First-principles data

compound; symmetry; case; method; remark; top optical phonon [cm-1]
PdNO2Br6; Cmmm, orthorhombic; external pressure of 1.5 GPa; r2SCAN+D3(BJ); without LO-TO splitting; 2354
Ir5Pt3; P4/mmm, tetragonal; external pressure of 2.5 GPa; PET-MAD-S 1.6 (machine-learned potential); without LO-TO splitting; 205